[PBE] Ti6Pt2B (P-62m): total magnetic moment per atom = 0.00 Bohr magnetons per atom
[PBE] Co2Y5 (C2/c, No. 15): total magnetic moment per atom = 0.00 Bohr magnetons per atom
[r2SCAN] VMnNaO4 (Cmcm, No. 63): total magnetic moment per atom = 0.00 Bohr magnetons per atom
[r2SCAN] MnSrP2 (Cmme, No. 67): total magnetic moment per atom = 0.00 Bohr magnetons per atom
[PBE] LaMgNi (Pnma): total magnetic moment per atom = 0.00 Bohr magnetons per atom
[vdW-DF-cx] Sm2(OH)3F3 (Pm) (remark: 4f moments left out): total magnetic moment per atom = 0.00 Bohr magnetons per atom
[rev-vdW-DF2] TlCl2 (I41/a, No. 88): total magnetic moment per atom = 0.00 Bohr magnetons per atom
[r2SCAN+U] FeCsF4 (P-62m, No. 189): total magnetic moment per atom = 0.00 Bohr magnetons per atom